DFT results

Within r2SCAN, the Ta-Nb-Mo compound Ta4NbMo (space group Amm2, orthorhombic) is found to have a mean nearest-neighbour (NN) distance of tantalum for a coordination number of 8 of 2.846 Å.
the Ta-Nb-W compound Ta4NbW (space group C2/m, monoclinic) was studied in r2SCAN, where its mean nearest-neighbour (NN) distance of tantalum for a coordination number of 8 equals 2.853 Å and its mean nearest-neighbour (NN) distance of niobium for a coordination number of 8 equals 2.833 Å.
the Ta-Ti-Ni-Al compound TaTi2Ni6Al3 (space group Immm, orthorhombic) was studied in r2SCAN, where its mean nearest-neighbour (NN) distance of tantalum for a coordination number of 8 equals 2.550 Å.
Within r2SCAN, the Ta-Nb-W-Mo compound TaNbW2Mo8 (space group P-1, triclinic) is found to have a mean nearest-neighbour (NN) distance of tantalum for a coordination number of 8 of 2.771 Å.